Simulation summary

At the r²SCAN level, a pair of substitutional ruthenium (replacing copper) and interstitial oxygen atoms in copper (Fm3̄m) (108-site cell, d_pair = 2.00 Å, 4 host neighbors in common, CN(O–Cu) = 5) (remark: not checked against measurements) shows a binding energy (positive if they attract) of 0.023 eV.
At the RPBE on rescaled r2SCAN geometries level, a pair of substitutional titanium (replacing aluminum) and interstitial boron atoms in aluminum (Fm3̄m) (108-site cell, d_pair = 4.46 Å, 1 host neighbor in common, CN(B–Al) = 6) (remark: not checked against measurements; takes r2SCAN's k-mesh correction, which is too large for this functional; the interaction reaches far, so further shells and periodic images may matter; may not be converged with the k-mesh) shows a binding energy (positive if they attract) of 0.053 eV.